DFT results

Q: What does r2SCAN give for TaS in P$\bar{6}$m2?
A: The magnetic moment per atom is 0.0 μB/atom.

Q: What does r2SCAN+rVV10 give for Cs$_3$AgAuI$_5$ in Pnma?
A: The magnetic moment per atom is 0.0 μB/atom.

Q: What does r2SCAN give for NaAgBr$_2$ in Pmmn?
A: The magnetic moment per atom is 0.0 μB/atom.

Task: estimate the r2SCAN result for BaGeTeO$_6$ in P312.
Answer: magnetic moment per atom 0.0 μB/atom

Q: What does HSE06 give for Li$_2$ZrAs$_2$ in P$\bar{3}$m1?
A: The magnetic moment per atom is 0.0 μB/atom.

Q: What does r2SCAN give for Cd$_3$UO$_6$ in P2$_1$/c?
A: The magnetic moment per atom is 0.0 μB/atom.

Q: What does r2SCAN+U give for Tl2NiMnO6 in R-3?
A: The magnetic moment per atom is 0.5 μB/atom.

Q: What does r2SCAN+rVV10 give for In$_7$Te$_{10}$ in R32?
A: The magnetic moment per atom is 0.0 μB/atom.

Q: What does r2SCAN give for NdInO3 in Pnma (remark: 4f moments left out)?
A: The magnetic moment per atom is 0.0 μB/atom.

Q: What does r2SCAN give for chalcopyrite CuAlTe$_2$?
A: The magnetic moment per atom is 0.0 μB/atom.

Q: What does r2SCAN give for CsIBr2 in R-3m?
A: The magnetic moment per atom is 0.0 μB/atom.

Q: What does PBEsol give for CsPb$_3$ in P6$_3$/mmc?
A: The magnetic moment per atom is 0.0 μB/atom.

Task: estimate the HSE06 result for BiHg2BeF7 in Cc.
Answer: magnetic moment per atom 0.0 μB/atom

Task: estimate the r2SCAN result for RbLa$_2$PaO$_6$ in P$\bar{3}$m1.
Answer: magnetic moment per atom 0.0 μB/atom

Task: estimate the r2SCAN+D4 result for SiHBr in P2$_1$/m.
Answer: magnetic moment per atom 0.0 μB/atom

Task: estimate the r2SCAN result for Hg$_3$AsS$_4$Cl in P6$_3$mc.
Answer: magnetic moment per atom 0.0 μB/atom

Task: estimate the r2SCAN+U result for Ni2UO6 in C2/m.
Answer: magnetic moment per atom 0.2 μB/atom

Q: What does r2SCAN give for In$_2$WN$_4$ in Fd$\bar{3}$m?
A: The magnetic moment per atom is 0.0 μB/atom.

Task: estimate the r2SCAN+rVV10 result for Ag$_3$GaTe$_2$I$_2$ in P$\bar{4}$m2.
Answer: magnetic moment per atom 0.0 μB/atom

Q: What does r2SCAN give for CaTb$_4$Si$_3$O$_{13}$ in P6$_3$ (remark: 4f moments left out)?
A: The magnetic moment per atom is 0.0 μB/atom.

Task: estimate the r2SCAN result for BaN$_2$ in Immm.
Answer: magnetic moment per atom 0.0 μB/atom

Q: What does r2SCAN give for CsZr(OH)5 in Cm?
A: The magnetic moment per atom is 0.0 μB/atom.

Q: What does r2SCAN+rVV10 give for Sr$_2$HgAs$_2$ in Cmc2$_1$?
A: The magnetic moment per atom is 0.0 μB/atom.

Task: estimate the r2SCAN+rVV10 result for KLiO in P2$_1$3.
Answer: magnetic moment per atom 0.0 μB/atom

Q: What does HSE06 give for Lu4C3 in I-43d?
A: The magnetic moment per atom is 0.0 μB/atom.

Task: estimate the r2SCAN result for Na$_4$SnO$_3$ in Cc.
Answer: magnetic moment per atom 0.0 μB/atom

Q: What does r2SCAN give for Li2AuPS4 in I-4?
A: The magnetic moment per atom is 0.0 μB/atom.

Task: estimate the r2SCAN result for Sr3Cu2Zn2Sb4 in P-3m1.
Answer: magnetic moment per atom 0.0 μB/atom

Q: What does r2SCAN+rVV10 give for CsInBr$_2$Cl in I4/mmm?
A: The magnetic moment per atom is 0.0 μB/atom.

Q: What does r2SCAN give for TiVB$_4$ in P6/mmm?
A: The magnetic moment per atom is 0.0 μB/atom.

Q: What does r2SCAN give for CaCuSb in P-62m?
A: The magnetic moment per atom is 0.0 μB/atom.

Task: estimate the r2SCAN+rVV10 result for Na$_4$BaBi$_2$Te in P4/mmm.
Answer: magnetic moment per atom 0.0 μB/atom